Computed values

## Zr₂RhCu (P2₁/m)
r2SCAN results
avg. Bader vol. (Zr): 14.7 Å^3
avg. Bader vol. (Rh): 24.0 Å^3
avg. Bader vol. (Cu): 18.1 Å^3

## C16H14CuN8 (P21/c)
r²SCAN+rVV10 results
avg. Bader vol. (Cu): 11.5 Å^3
avg. Bader vol. (C): 9.3 Å^3
avg. Bader vol. (N): 13.5 Å^3
avg. Bader vol. (H): 5.9 Å^3

## V11Ru (Immm)
r2SCAN results
avg. Bader vol. (V): 12.6 Å^3
avg. Bader vol. (Ru): 20.2 Å^3

## Nb₂Pd₃Se₈ (Pbam)
r2SCAN results
avg. Bader vol. (Pd): 17.9 Å^3
avg. Bader vol. (Nb): 12.9 Å^3
avg. Bader vol. (Se): 28.1 Å^3